{"formula": "tetragonal Y2GeMoO8", "sg": "I-4, tetragonal", "xc": "DFT (PBEsol)", "remark": "doubtful", "hole effective mass m_h* harmonically averaged over directions [m_0]": 2.896}
{"formula": "Pb2InO3F", "sg": "P4/nmm", "xc": "optB86b-vdW", "hole effective mass m_h* harmonically averaged over directions [m_0]": 0.805}
{"formula": "monoclinic AgCu3Rb2Fr2Te4", "sg": "Cm, monoclinic", "xc": "HSEsol", "hole effective mass m_h* harmonically averaged over directions [m_0]": 0.234, "ΔE_mix vs. P-3m1 FrRbAg2Te2 and P-3m1 FrRbCu2Te2 [meV/atom]": 8.350}
{"formula": "rhombohedral ordered Cd0.625Mg0.375Se0.5Te0.5", "sg": "R3m, rhombohedral", "xc": "DFT (r2SCAN)", "hole effective mass m_h* harmonically averaged over directions [m_0]": 0.377}
{"formula": "trigonal Al2Zn2Se5", "sg": "P-3m1, trigonal", "xc": "rVV10", "hole effective mass m_h* harmonically averaged over directions [m_0]": 0.595, "Hill shear modulus [GPa]": 19.57, "isotropic Young's modulus in the Voigt–Reuss–Hill (VRH) scheme [GPa]": 50.78, "single-crystal elastic constant C11 [GPa]": 91.65, "single-crystal elastic constant C12 [GPa]": 36.61}
{"formula": "Ba3Zn2O5", "sg": "Immm", "xc": "DFT (PBEsol)", "remark": "doubtful: the gap is so narrow that the bands may be inverted", "hole effective mass m_h* harmonically averaged over directions [m_0]": 1.634}
{"formula": "LiYSe2", "sg": "P-3m1", "xc": "WC", "hole effective mass m_h* harmonically averaged over directions [m_0]": 0.410}
{"formula": "monoclinic WPb2O5", "sg": "C2/c, monoclinic", "xc": "DFT (r2SCAN)", "remark": "doubtful", "hole effective mass m_h* harmonically averaged over directions [m_0]": 0.778}
{"formula": "monoclinic ordered Mg0.25Cd0.5Zn0.25S", "sg": "Pm, monoclinic", "xc": "DFT (r2SCAN)", "hole effective mass m_h* harmonically averaged over directions [m_0]": 0.549, "highest phonon frequency at q = 0 for the cell used in the calculation [cm⁻¹]": 354.0}
{"formula": "trigonal IrPbCsH6", "sg": "P3m1, trigonal", "xc": "DFT-LDA", "hole effective mass m_h* harmonically averaged over directions [m_0]": 1.330}
{"formula": "triclinic CdZn3Mg2S2Se4", "sg": "P1, triclinic", "xc": "DFT (PBEsol)", "hole effective mass m_h* harmonically averaged over directions [m_0]": 0.413, "Hill shear modulus [GPa]": 21.07, "isotropic Young's modulus in the Voigt–Reuss–Hill (VRH) scheme [GPa]": 56.54, "highest phonon frequency at q = 0 for the cell used in the calculation [cm⁻¹]": 346.4, "ΔE_mix vs. Cmc21 MgCd2SSe2 and Cmc21 MgZn2SSe2 [meV/atom]": 3.303, "VRH Poisson's ratio": 0.342}
{"formula": "rhombohedral Li4NI", "sg": "R-3m, rhombohedral", "xc": "DFT-LDA", "remark": "doubtful", "hole effective mass m_h* harmonically averaged over directions [m_0]": 0.881}
{"formula": "tetragonal NbAlO4", "sg": "I41md, tetragonal", "xc": "WC", "hole effective mass m_h* harmonically averaged over directions [m_0]": 1.803}
{"formula": "monoclinic PbCa2I6", "sg": "C2/m, monoclinic", "xc": "revTPSS", "hole effective mass m_h* harmonically averaged over directions [m_0]": 1.046}
{"formula": "monoclinic ordered Cd0.5Hg0.25Zn0.25Te", "sg": "Pm, monoclinic", "xc": "DFT (PBEsol)", "hole effective mass m_h* harmonically averaged over directions [m_0]": 0.094, "Hill shear modulus [GPa]": 15.43, "isotropic Young's modulus in the Voigt–Reuss–Hill (VRH) scheme [GPa]": 41.35, "highest phonon frequency at q = 0 for the cell used in the calculation [cm⁻¹]": 172.7, "ΔE_mix vs. Pm Cd3ZnTe4 and Pm Hg3ZnTe4 [meV/atom]": 2.145, "VRH Poisson's ratio": 0.339}
{"formula": "MgCdZn2S4", "sg": "Amm2", "xc": "DFT (PBEsol)", "hole effective mass m_h* harmonically averaged over directions [m_0]": 0.507, "Hill shear modulus [GPa]": 15.11, "isotropic Young's modulus in the Voigt–Reuss–Hill (VRH) scheme [GPa]": 41.93, "VRH Poisson's ratio": 0.387, "longitudinal acoustic velocity (polycrystalline average) [km s⁻¹]": 4.738}
{"formula": "monoclinic Au2AsPSe8", "sg": "C2, monoclinic", "xc": "AM05", "remark": "doubtful: the gap is so narrow that the bands may be inverted", "hole effective mass m_h* harmonically averaged over directions [m_0]": 0.554}
{"formula": "BTaO4", "sg": "F-43m", "xc": "DFT-LDA", "remark": "doubtful", "hole effective mass m_h* harmonically averaged over directions [m_0]": 1.855}
{"formula": "Ga3AlP3N", "sg": "R3m", "xc": "N12", "remark": "doubtful: the gap is so narrow that the bands may be inverted", "hole effective mass m_h* harmonically averaged over directions [m_0]": 0.261}
{"formula": "rhombohedral ordered AlP0.5As0.25Sb0.25", "sg": "R3m, rhombohedral", "xc": "DFT (PBEsol)", "remark": "doubtful: the gap is so narrow that the bands may be inverted", "hole effective mass m_h* harmonically averaged over directions [m_0]": 0.272}
{"formula": "CdZn3Se3Te", "sg": "P3m1", "xc": "DFT (PBEsol)", "hole effective mass m_h* harmonically averaged over directions [m_0]": 0.207, "Hill shear modulus [GPa]": 22.42, "isotropic Young's modulus in the Voigt–Reuss–Hill (VRH) scheme [GPa]": 59.37, "single-crystal elastic constant C11 [GPa]": 86.20, "single-crystal elastic constant C12 [GPa]": 42.67}
{"formula": "rhombohedral Bi2PdCaO6", "sg": "R3, rhombohedral", "xc": "DFT (r2SCAN)", "remark": "doubtful: two programs disagree under PBEsol", "hole effective mass m_h* harmonically averaged over directions [m_0]": 1.767}
{"formula": "tetragonal ordered AlAs0.25Sb0.75", "sg": "P-4m2, tetragonal", "xc": "HLE17", "hole effective mass m_h* harmonically averaged over directions [m_0]": 0.226}
{"formula": "monoclinic CuNa5O4", "sg": "C2/m, monoclinic", "xc": "DFT (r2SCAN)", "remark": "doubtful", "hole effective mass m_h* harmonically averaged over directions [m_0]": 7.888}
{"formula": "GaB3PAs3", "sg": "Cm", "xc": "DFT (r2SCAN)", "hole effective mass m_h* harmonically averaged over directions [m_0]": 0.232}
{"formula": "orthorhombic AgLi3Sr2Ba2As4", "sg": "Imm2, orthorhombic", "xc": "MS1", "hole effective mass m_h* harmonically averaged over directions [m_0]": 0.496}
{"formula": "In5GaSe6", "sg": "Cm", "xc": "rVV10", "hole effective mass m_h* harmonically averaged over directions [m_0]": 0.264, "Hill shear modulus [GPa]": 14.05, "isotropic Young's modulus in the Voigt–Reuss–Hill (VRH) scheme [GPa]": 35.95, "highest phonon frequency at q = 0 for the cell used in the calculation [cm⁻¹]": 237.5, "ΔE_mix vs. C2/m GaSe and C2/m InSe [meV/atom]": 5.013, "VRH Poisson's ratio": 0.280}
{"formula": "tetragonal Li2GeMoN4", "sg": "I-4, tetragonal", "xc": "DFT (r2SCAN)", "remark": "doubtful", "hole effective mass m_h* harmonically averaged over directions [m_0]": 1.323}
{"formula": "tetragonal TiHfN2O", "sg": "I4mm, tetragonal", "xc": "HLE17", "remark": "doubtful", "hole effective mass m_h* harmonically averaged over directions [m_0]": 0.607}
{"formula": "ZnAl4As4S", "sg": "R3m", "xc": "AM05", "hole effective mass m_h* harmonically averaged over directions [m_0]": 0.297}
{"formula": "Cs2CaI2Cl2", "sg": "I4/mmm", "xc": "r2SCAN+D3(BJ)", "hole effective mass m_h* harmonically averaged over directions [m_0]": 1.216, "highest phonon frequency at q = 0 for the cell used in the calculation [cm⁻¹]": 253.4}
{"formula": "tetragonal ordered Cs0.5Rb0.5HCl2", "sg": "I422, tetragonal", "xc": "DFT (PBEsol)", "remark": "doubtful", "hole effective mass m_h* harmonically averaged over directions [m_0]": 1.366}